Within DFT-HSE06, PbSn5Te6 [C2/m] (remark: doubtful) is found to have a directional harmonic mean hole mass ⟨1/mh*⟩⁻¹ of 0.052 mₑ.

Pd2CuGa [P4/mmm] ((001)-plane biaxial strain: +0.8%) was studied in PBEsol+SOC, where its mean density of states in a window of roughly ±0.2 eV centred on EF equals 0.195 states/eV per atom and its ⟨vF⟩ equals 6.244 10⁵ m/s.

Within GW (G0W0@r2SCAN), MgBePbSiAs4 [C2] is found to have a theoretical VBM–CBM gap of 0.60 eV.

LiBi4Nb3O14 [C2/c] (+3% shear strain between [001] and [010]) was studied in DFT-HSE06, where its electron effective mass m* equals 1.21 mₑ.